Simulation summary

1. orthorhombic Ga5P3Te3 in Pmm2: r2SCAN+rVV10 elastic constant (C44) 48.4 GPa, elastic constant (C55) 49.5 GPa, elastic constant (C66) 23.3 GPa
2. monoclinic V5W5Cr2 in C2/m: r2SCAN elastic constant (C46) 0.5 GPa
3. Lu2Mo4O15 in P21/c: r2SCAN elastic constant (C44) 43.0 GPa, elastic constant (C55) 27.6 GPa, elastic constant (C66) 37.0 GPa, elastic constant (C15) -11.8 GPa, elastic constant (C25) -7.0 GPa, elastic constant (C35) -5.0 GPa
4. monoclinic CsLuP2O7 in P21/c: r2SCAN elastic constant (C11) 65.6 GPa, elastic constant (C12) 29.6 GPa, elastic constant (C13) 24.9 GPa, elastic constant (C22) 83.1 GPa, elastic constant (C23) 21.5 GPa, elastic constant (C33) 113 GPa
5. Ga2Si2O7 in C2/m: r2SCAN (remark: elastically unstable) elastic constant (C44) 95.3 GPa, elastic constant (C55) 74.5 GPa, elastic constant (C66) -12.0 GPa, elastic constant (C15) 69.5 GPa, elastic constant (C25) 7.2 GPa, elastic constant (C35) 6.0 GPa
6. monoclinic Co5Si in C2/m: r2SCAN elastic constant (C11) 326 GPa, elastic constant (C12) 180 GPa, elastic constant (C13) 143 GPa, elastic constant (C22) 268 GPa, elastic constant (C23) 178 GPa, elastic constant (C33) 336 GPa
7. Na2Mg(SO3)2·2H2O in P-1: r2SCAN+rVV10 elastic constant (C24) -11.9 GPa, elastic constant (C25) 1.8 GPa, elastic constant (C26) 3.0 GPa, elastic constant (C34) -23.0 GPa, elastic constant (C35) 1.7 GPa, elastic constant (C36) 0.2 GPa
8. tetragonal Nb3Pd2Cu in P4/mmm: r2SCAN elastic constant (C11) 340 GPa, elastic constant (C12) 113 GPa, elastic constant (C13) 135 GPa, elastic constant (C33) 313 GPa, elastic constant (C44) 109 GPa, elastic constant (C66) 17.0 GPa
9. orthorhombic Zr2Rh3Pt3 in Pmmm: r2SCAN elastic constant (C44) 146 GPa, elastic constant (C55) 145 GPa, elastic constant (C66) 146 GPa
10. hexagonal ScPdIn in P-62m: r2SCAN elastic constant (C11) 167 GPa, elastic constant (C12) 90.0 GPa, elastic constant (C13) 89.4 GPa, elastic constant (C33) 108 GPa, elastic constant (C44) 43.9 GPa
11. SmVO4 in I41/a: r2SCAN elastic constant (C16) 26.8 GPa
12. orthorhombic CaLaPd2 in Amm2: r2SCAN elastic constant (C44) 21.0 GPa, elastic constant (C55) 33.5 GPa, elastic constant (C66) 26.3 GPa
13. In2SiF6 in Fmmm: r2SCAN+rVV10 elastic constant (C44) 2.0 GPa, elastic constant (C55) 1.6 GPa, elastic constant (C66) 9.6 GPa
14. orthorhombic V4NiGa in Cmmm: r2SCAN elastic constant (C44) 99.3 GPa, elastic constant (C55) 66.6 GPa, elastic constant (C66) 85.6 GPa
15. orthorhombic technetium tetrabromide in Pbca: r2SCAN+rVV10 elastic constant (C44) 6.0 GPa, elastic constant (C55) 13.9 GPa, elastic constant (C66) 9.2 GPa
16. InSnF6 in Fm-3m: r2SCAN elastic constant (C11) 220 GPa, elastic constant (C12) 20.5 GPa, elastic constant (C44) 11.6 GPa
17. monoclinic BiAlSe in P21/m: r2SCAN+rVV10 elastic constant (C46) -7.2 GPa
18. Zr5Ru4In in P4/mmm: r2SCAN elastic constant (C11) 315 GPa, elastic constant (C12) 74.5 GPa, elastic constant (C13) 117 GPa, elastic constant (C33) 170 GPa, elastic constant (C44) 68.6 GPa, elastic constant (C66) 64.4 GPa
19. orthorhombic BaAg5Se4 in Immm: r2SCAN+rVV10 elastic constant (C11) 86.6 GPa, elastic constant (C12) 63.9 GPa, elastic constant (C13) 33.1 GPa, elastic constant (C22) 91.9 GPa, elastic constant (C23) 40.3 GPa, elastic constant (C33) 61.8 GPa
20. orthorhombic SmNiGe2 in Cmcm: r2SCAN elastic constant (C44) 67.9 GPa, elastic constant (C55) 53.7 GPa, elastic constant (C66) 61.3 GPa
21. triclinic TcO2F3 in P-1: r2SCAN+rVV10 elastic constant (C24) 2.5 GPa, elastic constant (C25) -0.1 GPa, elastic constant (C26) 1.4 GPa, elastic constant (C34) 0.3 GPa, elastic constant (C35) 0.9 GPa, elastic constant (C36) 2.5 GPa
22. orthorhombic ScHfNi in Pnma: r2SCAN elastic constant (C44) 57.3 GPa, elastic constant (C55) 28.4 GPa, elastic constant (C66) 56.9 GPa
23. rhombohedral Bi2Sn3Te6 in R-3m: r2SCAN+rVV10 elastic constant (C11) 77.2 GPa, elastic constant (C12) 18.8 GPa, elastic constant (C13) 24.3 GPa, elastic constant (C33) 44.6 GPa, elastic constant (C44) 30.5 GPa, elastic constant (C14) -14.9 GPa
24. triclinic C40H24N2Ni2O10 in P-1: r2SCAN+rVV10 elastic constant (C45) -5.8 GPa, elastic constant (C46) -0.2 GPa, elastic constant (C56) 2.8 GPa